Computed values

| Formula | Case | Functional | Remark | Change in defect formation energy on segregation from bulk Si (negative values favour segregation) [eV] |
|---|---|---|---|---|
| diffusion of the Ge interstitial or interstitialcy along the Σ19 (331)[1-10] symmetric tilt grain boundary in diamond-cubic Si | charge 0 | DFT-PBEsol | not checked against measurements | -1.14 |